Formula, Space group, System, Method, Net spin moment of the cell [μB], Largest spin moment on one atom [μB]
YBr3 (yttrium bromide), -, "V_Y^× in a sheet, 32-atom host supercell", GGA-PBEsol, 3, 0.416
LiUN2, I41/amd, "Y substituting for U, 25% Y", HSE, 1, 1.057